With HSE, we obtain for the Ba_Hf–F_O complex in monoclinic hafnium oxide (space group No. 14) (charge 0, spin 1/2, on the O site with 3 Hf at a mean 2.08 Å, about C1 symmetry, nucleus: Hf with 7 O at 2.00 to 2.76 Å, 2.76 Å from the atom with the most spin) (remark: this charge is never the stable one; the isotropic part lacks core polarization) a principal ¹⁷⁷Hf hyperfine value (smallest in size) of -14.6 MHz, a principal ¹⁷⁷Hf hyperfine value (middle in size) of -15.5 MHz and a principal ¹⁷⁷Hf hyperfine value (largest in size) of -15.7 MHz.

Calculations on the F_O–Ti_Hf complex in ordered Hf0.5Zr0.5O2 (space group No. 7) (polar orthorhombic phase, Hf and Zr in alternate (001) planes, charge -1, spin 1, on the O site with 2 Hf and 1 Zr at a mean 2.11 Å, about C1 symmetry, nucleus: Hf with 7 O at 2.06 to 2.22 Å, 3.38 Å from the atom with the most spin) with HSE (remark: hardly checked against measurements for such a metal; the isotropic part lacks core polarization) yield a principal ¹⁷⁷Hf hyperfine value (smallest in size) of 4.42 MHz, a principal ¹⁷⁷Hf hyperfine value (middle in size) of 4.85 MHz and a principal ¹⁷⁷Hf hyperfine value (largest in size) of 4.89 MHz.